r2SCAN run on dichromium pentafluoride (C2/c, monoclinic), in the ferromagnetic phase finished: magnetization M = 1.00 μB/atom